Ba_i in CDO (SiCOH), CH3/Si = 2/3, total charge +2, EF halfway between the band edges, sample mean over cells with the metal at each cell's lowest-energy site; PBEsol on r2SCAN geometries (remark: not checked against measurements; the glass is a bond-switching model); formation energy with μ_Ba = E(bulk Ba) -1.59 eV; E_sol (ref. free Ba atom) -3.71 eV
gas-phase ion-pair formation e⁻ + HfCp2(NH2)2 → HfCp(NH2)2⁺ + Cp⁻ + e⁻; PBE0-D3(BJ)//ωB97X-D3(BJ) (remark: not checked against measurements); 0 K thermochemical limit for the reaction 7.62 eV
gaseous BCl(NMe3)⁺, doublet, cation of: chloro(trimethylamine)boron; ωB97X-D3(BJ); Hirshfeld atomic charge of B 0.21 e; Hirshfeld atomic charge of Cl 0.08 e; Hirshfeld charge on the trimethylamine ligand 0.71 e; Hirshfeld spin population on the B atom 0.74; Hirshfeld spin population on the Cl atom 0.12; Hirshfeld spin population on the trimethylamine ligand 0.14
SiH3Cl(ads) on Si-terminated t-MoSi2(112) (O precoverage = 12.1 nm⁻²), periodic surface cell of 1.24 square nanometres; optB88-vdW//rev-vdW-DF2 (remark: the same calculation in rev-vdW-DF2 missed its lab check on clean surfaces; the surface itself rearranges; the layer has a lower arrangement that the search missed; may include a further rebuilding of the surface); chemisorption or physisorption energy (negative if bound) -0.66 eV
freestanding corundum-type Al2O3 (α phase, R-3c) nanosheet with (11-20) faces and a thickness of 2 cation layers, hkl relative to a 4.8 Å × 4.8 Å × 13.0 Å cell, unpassivated; r2SCAN+rVV10 (remark: not checked against measurements; it may have no barrier to the lower form; only metastable; the k-mesh can miss a band edge); two-surface average ionization energy (IE) 6.99 eV; χ (mean of both faces) 3.35 eV; calculated band gap (counting any surface states) 3.63 eV
Ca + Au system (two neutral atoms in free space), lowest electronic state found, head-on collision, vs. center-of-mass energy; scalar-relativistic ωB97M-V (remark: not checked against measurements); distance of closest approach r0 at E = 1000 eV 0.633 Å; distance of closest approach r0 at E = 3000 eV 0.4473 Å
antipolar orthorhombic (Pbca) ZrO2 doped with 3.12 cat.% Mg, charge-compensated by oxygen vacancies on 1.56% of the O sites, on a (111) polar-phase template at 0% epitaxial strain, in its own energetically favored orientation, one Zr31MgO63 quasirandom configuration; DFT-PBEsol (remark: not checked against measurements); shortest cell edge in the pseudocubic setting 5.033 Å; middle pseudocubic lattice parameter 5.081 Å; largest of the three pseudocubic cell lengths 5.252 Å
TiN (space group Fm-3m), free-standing 0.61 nm thick (111) film, 5 atomic layers, both faces Ti-terminated; DFT-r2SCAN (remark: not checked against measurements; magnetic here, unlike the bulk, perhaps spuriously); energy per atom relative to the bulk crystal at 0 K (excess atoms referenced to Ti metal) 0.371 eV atom⁻¹; nominal-area surface energy γ (0 K, excess atoms at the chemical potential of bulk Ti metal) 1.91 J/m^2
Ge_W in a-WN, mean value over the sites sampled; PBEsol on r2SCAN geometries (remark: not checked against measurements; a learned potential made the glass; some hops don't start from their lowest state; only 2 sites gave a value; sites were chosen for an easy hop of the host's atom); impurity–vacancy binding energy with a neighboring V_W (positive values mean attraction) -0.28 eV; vacancy exchange barrier with a neighboring W vacancy 0.36 eV
indium zinc oxide (amorphous, 1 In per 3 Zn), Zn atom (bonded to 4 O at 1.90 to 2.04 Å), melt-quench model no. 1, without defects; LAK on r2SCAN geometries (remark: such values missed their lab check; a learned potential made the glass); C_Q (e²qQ/h) of ⁶⁷Zn -25.2 MHz
a Si vacancy near the interface of pseudomorphic Si0.75Ge0.25 on Si(001), 2.1 Å into the Si0.75Ge0.25 from interface 1, at a site bonded to 4 Si; DFT-HSE06 (remark: one site in one model; one charge is only metastable; a nearby site is lower; a lower state of another sort isn't counted; this method missed its lab check); vertical trap level above EV of Si0.75Ge0.25, charge state +1 → 0 0.02 eV; reorganization energy in the final charge state, q = +1 → 0 0.23 eV; mass-weighted structural difference between the equilibrium geometries in charge states +1 and 0 5.0 amu^½ Å
unsupported (001) thin film of brookite-phase TiO2 with 6 cation layers, Miller indices referred to a 9.2 × 5.4 × 5.1 Å cell, 1 H2O adsorbed per 50 Å² surface cell on each side; r2SCAN+rVV10 (remark: not checked against measurements); separation of cation layers 1 and 2 (layer 1 outermost, mean of the two faces) 2.546 Å; separation of cation layers 2 and 3 (layer 1 outermost, mean of the two faces) 2.581 Å; separation of cation layers 3 and 4 (layer 1 outermost, mean of the two faces) 2.548 Å
pseudomorphic Pt/Ag(111), film thickness of 3 monolayers; r2SCAN+rVV10; electron work function 5.73 eV; min. distance, first deposited layer to substrate silver atoms 2.82 Å; mean Bader charge per first-layer atom -0.12 e; surface-layer spin moment per atom, magnitude, from Hirshfeld analysis 0.40 μ_B; surface-layer d-band centre with respect to the Fermi level -2.17 eV
the aqueous cleavage of the Si-O bond of SiF3-OSiF3 (a cluster model of SiO2) by OH⁻, 3 further explicit waters, etchant at 1 mol/L, associative path; ωB97M-V/C-PCM//B3LYP-D4 (remark: this method missed its lab check); G_rel of the reactant complex (RC) at 25 °C, with the infinitely separated reactants set to zero 49.9 kJ mol⁻¹; Gibbs free energy change for forming the intermediate adduct from the separated reactants at 25 °C -105.1 kJ mol⁻¹; Gibbs free energy of TS2 (Si–O bond cleavage) relative to the separated reactants at 25 °C -59.3 kJ mol⁻¹; G_rel of the product complex (25 °C, reference: infinitely separated reactants) -101.8 kJ mol⁻¹
amorphous 1:3:2 indium-gallium-zinc oxide, O atom (bonded to 2 In, 1 Ga and 1 Zn; 3.16 Å from the defect) at interstitial H (charge -1; as H on metal; nearest metals In at 1.7 Å, Zn at 1.9 Å, Ga at 2.3 Å, Ga at 2.9 Å and In at 3.3 Å); LAK on r2SCAN geometries (remark: such values missed their lab check; a learned potential made the glass; usually not the lowest form at this charge); nuclear quadrupole coupling constant C_Q of ¹⁷O 1.65 MHz
Mg + Sb system (two neutral atoms in free space), ΔE = E_pair − ΣE_atom, lowest electronic state identified; scalar-relativistic r2SCAN (remark: not checked against measurements); interatomic potential at 0.6 Å 679.3 eV; interatomic potential at 0.7 Å 423.6 eV; interatomic potential at 0.8 Å 267.3 eV; interatomic potential at 0.9 Å 166.7 eV; interatomic potential at 1 Å 105.6 eV; interatomic potential at 1.1 Å 68.88 eV
cubic yttrium oxide, vacancy–hydrogen complex (V_Y–H_i), lowest formation energy configuration for each q; DFT-r2SCAN (remark: not checked against measurements); defect relaxation volume in charge state -2 at EF = E_VBM 6.6 Å³; relaxation volume for q = -2, EF at the CBM -2.1 Å³; lowest (most negative or least positive) strain derivative of the formation energy among defect orientations, (001) biaxial tension, charge state -2, Fermi level at the valence band maximum -96 meV/%; maximum dE_f/dε over defect orientations for biaxial tensile strain in the (001) plane, q = -2, EF at the VBM -30 meV/%; rate of change of the formation energy with uniaxial-stress tensile strain along [110], q = -2, Fermi energy at the valence band edge, lowest value over orientations -50 meV/%; upper limit over orientations of the formation energy vs. tensile strain slope, uniaxial stress along [110], charge -2, Fermi energy at the valence band edge 26 meV/%
TiO2 in its rutile form, (111) film coherently strained to SnO2, space group Cc; DFT-PBEsol (remark: not checked against measurements); lowest optical phonon frequency at q = 0 (24-atom cell, no non-analytic correction) 63 cm^-1; highest zone-centre optical phonon frequency in the 24-atom cell without LO-TO splitting 769 cm^-1
interstitial N at the coincidence interface of tetragonal MoSi2(110) with Ti(0001), most stable site, one solute atom per 0.71 nm², matched at 4:9 surface cells, rotated by 0.1°, Ti strained by 2.8% and 2.5%; DFT-r2SCAN (remark: an idealized interface, with no sites tried inside the Ti); distance from the N solute to the nearest Ti atom 1.96 Å; distance from the N solute to the nearest Mo atom 2.19 Å; QTAIM charge of the N solute -1.78 e; Voronoi cell volume of the N solute 9.4 Å³
rutile germanium dioxide, molybdenum dopant on a germanium site (Mo_Ge); DFT-HSE06; r_min(Mo–O), charge state q = +2 1.87 Å; off-centre displacement of the Mo atom at charge +2 0.00 Å; r_min(Mo–O), charge state q = +1 1.92 Å; off-centre displacement of the Mo atom at charge +1 0.00 Å; r_min(Mo–O), charge state q = 0 1.96 Å; off-centre displacement of the Mo atom at charge 0 0.00 Å
gas-phase abstraction reaction of AlF3 with SiCl3 to give AlF2 and SiCl3F; transition-state theory with Eckart tunneling on PBE0-D3(BJ)//ωB97X-D3(BJ) (remark: a lower saddle may exist); log10(k∞/cm³ molecule⁻¹ s⁻¹) at 100 °C -16.4; log10(k∞/cm³ molecule⁻¹ s⁻¹) at 200 °C -16.0; log10(k∞/cm³ molecule⁻¹ s⁻¹) at 300 °C -15.7; log10(k∞/cm³ molecule⁻¹ s⁻¹) at 400 °C -15.5
indium gallium oxide (amorphous, 3 In per 1 Ga), O atom (bonded to 3 In at 2.11 to 2.19 Å), melt-quench model no. 3, without defects; DFT-r2SCAN (remark: such values missed their lab check; a learned potential made the glass); nuclear quadrupole coupling constant C_Q of ¹⁷O 4.51 MHz; η (EFG) 0.73
an isolated pair of neutral S and Ti atoms, lowest electronic state found, spin-unrestricted; scalar-relativistic r2SCAN; ⟨S²⟩ at 0.15 Å 0.00; ⟨S²⟩ at 0.2 Å 0.00; ⟨S²⟩ at 0.25 Å 0.00; ⟨S²⟩ at 0.3 Å 2.00; ⟨S²⟩ at 0.35 Å 0.00; ⟨S²⟩ at 0.4 Å 0.00
zinc-blende Si0.5Ge0.5, carbon at an interstitial site (C_i), an ordered alloy, charge +1, spin 1/2, about C2v symmetry, nucleus: C with 2 Si at 1.84 Å and 1 Ge at 1.88 Å, part of the defect and with the most spin; DFT-HSE06 (remark: sensitive to the k-mesh; rough, as it's sensitive to the k-mesh); ¹³C Fermi contact term a 65.5 MHz; dipolar part of the ¹³C hyperfine interaction, (A∥ − A_iso)/2 51.9 MHz